Calculated properties

## RaCu2O2 in I41/amd, (100) surface
r²SCAN results
surface energy: 0.6 J/m2

## Sr3Pt3Si in C2/m
r²SCAN results
second-largest principal plasma energy ħω_p as a fraction of the largest: 0.70
α_sol (flat surface): 52 %
visible light transmittance of a film 10 nm thick: 43 %
−ε_1/ε_2 at 633 nm: 0.00
optical reflectance for 633 nm light: 42 %
reflectance difference between polarizations at 633 nm: 21 points

## CdZn4Te5 in I-4, temperature: 600, bands: hse06, carriers: electrons, doping: 19
r2SCAN's bands fitted to HSE06's (with spin-orbit coupling) results
HSE06+SOC band gap of the bands used: 1.69 eV

## RhIn2Si2 in C2/m
r²SCAN results
cell volume per atom: 18 A^3/atom

## Y6ZrO12 in R-3
r2SCAN+rVV10 results
volumetric mass density: 5.21 g/cm³
atomization energy per atom: 7.11 eV atom⁻¹

## Sr4Ti5Si4O22 in C2/m
r²SCAN results
incompressibility: 141 GPa

## Sc3OsC4 in Immm
r²SCAN results
incompressibility: 203 GPa

## Bi2FeO6 in P21/m
r²SCAN results
ΔE_f: -1.1 eV atom⁻¹

## PbVO3 in P4mm, temperature: 300
Boltzmann equation in PET-OMat, on a structure that the potential relaxed and DFT didn't results
remark: without scattering by spins
b-axis lattice thermal conductivity at room temperature (machine-learned interatomic potential, phonon BTE): 8.02 W/(m K)
κ_L along c at room temperature (MLIP-BTE): 3.39 W/(m K)

## CuHg2GaS4 in I-42m
r²SCAN results
Debye velocity v_D: 2.10 km/s
longitudinal sound velocity along the fastest direction: 4.19 km/s
minimum sound velocity over all directions: 1.49 km/s
acoustic impedance Z (polycrystal): 24.8 MRayl
Cahill minimum thermal conductivity κ_min at room temperature: 0.52 W/(m K)

## ZnHfN2 in P3m1, temperature: 300, mass of: Zn, mass: 24.3
Boltzmann equation in the hybrid HSE06, with Zn's mass set to 24.3 results
κ_C/(κ_P + κ_C) at room temperature (phonon BTE, HSE06, mass substitution on one element): 1.57 %
HSE06-BTE ratio of four-phonon to total scattering for heat-conducting modes at room temperature, with the mass of one atomic species altered: 8.7 %
phonon mean free path at 50% cumulative lattice thermal conductivity at room temperature (BTE, HSE06, one element's mass changed): 95.7 nm
HSE06 phonon BTE thermal conductivity in the a direction at room temperature with a modified mass for one atomic species: 13.67 W/(m K)
BTE-calculated LTC along the b axis at room temperature using the HSE06 hybrid functional with one element assigned a different mass: 13.67 W/(m K)
lattice thermal conductivity along the c axis at room temperature (BTE, HSE06) with the atomic mass of one element altered: 14.18 W/(m K)

## Nb2Cr2C3 in C2/m
r²SCAN results
cell volume per atom: 11 A^3/atom

## TaRhSi in Pnma
r²SCAN results
shear modulus: 132 GPa
modulus of elasticity in tension: 337 GPa

## Li2ZnGeO4 in Pc
r2SCANh results
ΔE_f: -2.1 eV atom⁻¹

## MgZnSe2 in P-4m2
r²SCAN results
Fröhlich α_e: 0.561
large electron polaron binding energy: 19.7 meV
m_p* (large electron polaron): 0.189 mₑ
Fröhlich hole–LO-phonon coupling constant α: 1.35
binding energy of the large hole polaron: 47.6 meV
hole large-polaron effective mass: 1.295 mₑ

## MoPt2-type VPt2
r2SCAN, from the Fermi surface results
mean plasma energy ħω_p: 4.26 eV

## SrMg2O3 in Cmc21
HSE06 results
cell volume per atom: 14 A^3/atom

## BiScS3 in R3c
derived from AMSET without the carriers' screening of phonons (r2SCAN's bands fitted to HSE06's, with spin-orbit coupling), and from the phonons' Boltzmann equation (r2SCAN+rVV10) results
maximum n-type thermoelectric figure of merit at room temperature using the computed κ_L: 0.0303

## rock-salt ScBi in Fm-3m
r2SCAN, for the best-conducting or the mean polarisation results
remark: above a zero of ε1 at 0.53 eV that is too damped to count
lowest plasmon energy for the most conductive or the average polarisation: 15.27 eV

## (010)-oriented CuGeSiP3 surface in Cm
r²SCAN results
surface energy: 0.9 J/m2

## BaInAlTe4 in P4/nbm
DD-r2SCANH with spin-orbit coupling results
computed E_gap: 1.8 eV

## KTbTe4 in P4/nbm
r²SCAN results
shear modulus: 18 GPa
modulus of elasticity in tension: 45 GPa

## Ca3WO6 in P21/c
r2SCAN+rVV10 results
magnetization M: 0.0 μB per atom

## CuMgSe3 in C2/c
r²SCAN results
cell volume per atom: 23 A^3/atom